Calculated properties

According to WC, Al3V5(100) surface (space group I-4m2, tetragonal) (slab thickness = 5.5 Å) (remark: doubtful: it includes the strain energy of another functional's geometry) has a surface formation energy of 2.51 J m⁻².
At the r2SCAN meta-GGA level, the (010) surface of Nb2TiVO8 (space group Imm2) (10.0 Å film) (remark: doubtful: a label or description may not fit the structure that was computed) shows a surface formation energy of 0.93 J m⁻².
According to DFT (PBEsol), the (010) surface of In3AlN3P (space group Cm) (10.7 Å film) has a surface formation energy of 1.13 J m⁻².
In the lab, InAs (F-43m) shows a surface energy of 0.43 J/m² (single crystal, (110) face, indentation). According to HSE06 hybrid DFT, indium arsenide(001) surface (space group P42/mnm, tetragonal) (slab thickness = 4.3 Å) has a surface formation energy of 0.44 J m⁻².
At the HSE06 hybrid DFT level, Mo2V(010) surface (space group Cmcm, orthorhombic) (slab thickness = 13.0 Å) (remark: doubtful: it includes the strain energy of another functional's geometry) shows a surface formation energy of 3.31 J m⁻².
At the DFT (PBEsol) level, CoFeSb4(110) surface (space group P2/m, monoclinic) (slab thickness = 5.6 Å) shows a surface formation energy of 0.62 J m⁻².
At the HSE06 hybrid DFT level, ordered Ba2.5Ca0.5Mg2(110) surface (space group P4/mmm, tetragonal) (slab thickness = 12.2 Å) (remark: doubtful: it includes the strain energy of another functional's geometry) shows a surface formation energy of 0.39 J m⁻².
At the r2SCAN meta-GGA level, Al3GaInP5(11-20) surface (space group R3m, rhombohedral) (slab thickness = 5.9 Å) shows a surface formation energy of 0.97 J m⁻².
At the MACE-MPA-0 (machine-learned potential) level, GePtYb(010) surface (space group Pnma, orthorhombic) (slab thickness = 8.7 Å) shows a surface formation energy of 1.04 J m⁻².
At the DFT (PBEsol) level, AgCoF4(010) surface (space group Cmmm, orthorhombic) (slab thickness = 3.6 Å) (remark: not the ground state) shows a surface formation energy of 0.18 J m⁻².
At the r²SCAN+rVV10 level, Bi2CoIn6(10-10) surface (space group P-62m, hexagonal) (slab thickness = 20.7 Å) (remark: doubtful: the cells may differ in a second way, such as a distortion that only some of them made, so their differences needn't come from the stated change) shows a surface formation energy of 0.46 J m⁻².
At the EAM (force field) level, AlAuTi(110) surface (space group I4mm, tetragonal) (slab thickness = 10.4 Å) shows a surface formation energy of 1.07 J m⁻².
At the r²SCAN+SOC level, Pt7Ti(100) surface (space group I4/mmm, tetragonal) (slab thickness = 9.7 Å) (remark: doubtful: it includes the strain energy of another functional's geometry) shows a surface formation energy of 2.23 J m⁻².
At the SCAN level, Ca2H4Pd(100) surface (space group I4/mmm, tetragonal) (slab thickness = 8.8 Å) (remark: doubtful: it includes the strain energy of another functional's geometry) shows a surface formation energy of 1.02 J m⁻².
According to optPBE-vdW, Cd5OS4(100) surface (space group I-4m2, tetragonal) (slab thickness = 8.1 Å) (remark: doubtful: it includes the strain energy of another functional's geometry) has a surface formation energy of 0.51 J m⁻².
According to r2SCAN meta-GGA, Au4Ca5Pd(110) surface (space group P4/mmm, tetragonal) (slab thickness = 5.0 Å) has a surface formation energy of 0.67 J m⁻².
According to rigid-ion Morse (force field), barium orthogermanate(001) surface (space group I4/mmm, tetragonal) (slab thickness = 6.5 Å) has a surface formation energy of 0.64 J m⁻².
At the DFT-LDA level, As4CdIn4Se(11-20) surface (space group R3m, rhombohedral) (slab thickness = 6.5 Å) (remark: doubtful: it includes the strain energy of another functional's geometry) shows a surface formation energy of 0.63 J m⁻².
At the SevenNet-l3i5 (machine-learned potential) level, Cu2S3Si(010) surface (space group Fdd2, orthorhombic) (slab thickness = 5.5 Å) shows a surface formation energy of 0.28 J m⁻².
According to r2SCAN meta-GGA, S2Sc3Se2(001) surface (space group C2/m, monoclinic) (slab thickness = 6.4 Å) has a surface formation energy of 0.50 J m⁻².
According to HSE06 hybrid DFT, Ge4IrPt(110) surface (space group I41/amd, tetragonal) (slab thickness = 4.2 Å) (remark: doubtful: it includes the strain energy of another functional's geometry) has a surface formation energy of 1.05 J m⁻².
According to HSE06 hybrid DFT, CoRh(110) surface (space group P4/mmm, tetragonal) (slab thickness = 9.2 Å) (remark: doubtful: it includes the strain energy of another functional's geometry) has a surface formation energy of 1.87 J m⁻².
According to HSE06 hybrid DFT, the (110) surface of Ag2CuIn4 (space group C2/m) (12.2 Å film) (remark: doubtful: it includes the strain energy of another functional's geometry) has a surface formation energy of 0.76 J m⁻².
At the HSE06 hybrid DFT level, the (100) surface of Nb3Ru (space group Immm) (9.6 Å film) (remark: doubtful: it includes the strain energy of another functional's geometry) shows a surface formation energy of 2.97 J m⁻².
At the DFT-LDA level, the (10-10) surface of YGa3Al2 (space group P-3m1) (15.7 Å film) (remark: doubtful: it includes the strain energy of another functional's geometry) shows a surface formation energy of 1.18 J m⁻².
At the r²SCAN+rVV10 level, Ni5Ta(100) surface (space group C2/m, monoclinic) (slab thickness = 15.2 Å) shows a surface formation energy of 2.97 J m⁻².
At the DFT (PBEsol) level, Sn5SrTe6(010) surface (space group C2/m, monoclinic) (slab thickness = 20.2 Å) shows a surface formation energy of 0.39 J m⁻².
At the AM05 level, the (10-10) surface of Y3Ni2AuIn3 (space group P-62m) (19.5 Å film) (remark: doubtful: it includes the strain energy of another functional's geometry) shows a surface formation energy of 1.55 J m⁻².
At the DFT (PBEsol) level, the (110) surface of Mg3La4Sc (space group P4/mmm) (11.0 Å film) shows a surface formation energy of 0.90 J m⁻².
According to PET-OMat-S (machine-learned potential), Au2MgSc(110) surface (space group Fm-3m, cubic) (slab thickness = 7.0 Å) has a surface formation energy of 1.00 J m⁻².
At the SOGGA level, Hf2N4TiZr(11-20) surface (space group P3m1, trigonal) (slab thickness = 4.6 Å) (remark: doubtful: it includes the strain energy of another functional's geometry) shows a surface formation energy of 2.85 J m⁻².
According to r2SCAN meta-GGA, LuO3Y(10-11) surface (space group R-3, rhombohedral) (slab thickness = 9.3 Å) has a surface formation energy of 1.86 J m⁻².